We ran PBEsol on HSE06 geometries on manganese substituting for gallium next to arsenic substituting for nitrogen in wurtzite GaN in P63mc (charge +2, spin 1, about C3v symmetry, nucleus: Ga with 4 N at 1.93 to 2.03 Å, 3.26 Å from the atom with the most spin, mean of 6 alike) (remark: the isotropic part lacks core polarization) and found that its isotropic ⁶⁹Ga hyperfine coupling a is 19.3 MHz and its axial ⁶⁹Ga hyperfine coupling b (A∥ = a + 2b) is 1.23 MHz.